Computed values

Calculations on 3L MoSe₂/WSe₂/MoSe₂ (AbA BcB CaC, bottom → top) (sites lettered from the bottom, anions in capitals, strained to a common lattice) with rev-vdW-DF2 (remark: not checked against measurements) yield an a of 3.296 Å, a binding energy per interface between layers of 22.44 meV/Å^2, a dipole potential step (upper vacuum relative to lower vacuum) of -107.4 mV and an OOP 2D polarization (positive when pointing up) of -0.951 pC/m.

Calculations on an R-type WSe₂ homobilayer switching from AbA BcB to AbA CaC stacking by interlayer sliding (under a vertical pressure of 1 GPa, sites lettered from the bottom, anions in capitals) with rev-vdW-DF2 (remark: not checked against measurements) yield a lattice constant (fixed at the monolayer value) of 3.299 Å, a change in electrostatic potential difference across the slab (vacuum above minus vacuum below) of 134.4 mV, a 2D ferroelectric polarization (half the magnitude of the out-of-plane dipole change per area on switching) of 0.595 pC/m, a second-order 2D elastic constant C11 of a single sheet of 124.9 N/m and a second-order 2D elastic constant C12 of a single sheet of 22.6 N/m.

With rev-vdW-DF2, we obtain for a 5-layer stack of BN in Ab Bc Cb Bc Ca stacking (sites lettered from the bottom, anions in capitals) (remark: not checked against measurements) a lattice constant (fixed at the monolayer value) of 2.509 Å, a binding energy per interface between layers of 21.24 meV/Å^2, a dipole potential step (upper vacuum relative to lower vacuum) of 276.4 mV and an OOP 2D polarization (positive when pointing up) of 2.447 pC/m.

Calculations on a 4-layer stack of InSe in AbbA BaaB AccA CaaC stacking (sites lettered from the bottom, anions in capitals) with optB86b-vdW (remark: not checked against measurements) yield a lattice constant (fixed at the monolayer value) of 4.022 Å, a binding energy per interface between layers of 18.61 meV/Å^2, a dipole potential step (upper vacuum relative to lower vacuum) of -7.1 mV and an OOP 2D polarization (positive when pointing up) of -0.063 pC/m.